We ran SevenNet-l3i5 (machine-learned potential) on Al5Co2MnPtNi in Pm and found that its bulk modulus B_0 is 181 GPa.
We ran DFT-PBE on C15 Mn2Zr and found that its net spin moment is 0.49 μB per atom.
When Cd4S3Te in Amm2 is calculated with Stillinger-Weber (force field), the average volume per atom is 26.9 Å³/atom.
We ran DFT-PBE on Al2Pt3Ti in P-3m1 (remark: doubtful: it includes the strain energy of another functional's geometry) and found that its formation energy per atom is -0.93 eV/atom.